HSE06 run on wurtzite ZnO [P63mc], vacancy of O next to a vacancy of Zn, charge +2, spin 1, about Cs symmetry, nucleus: O with 3 Zn at 2.00 to 2.01 Å, with the most spin, mean of 2 alike finished: isotropic ¹⁷O HFCC = -26.6 MHz, axial component of the ¹⁷O hyperfine tensor, (A∥ − A_iso)/2 = -62.0 MHz, e²qQ/h for ¹⁷O = -13.2 MHz, EFG asymmetry (V_xx − V_yy)/V_zz = 0.01, spin density integrated over the atom's Voronoi cell = 0.849 electrons, local s-channel spin population (PAW-sphere projection) = 0.013 electrons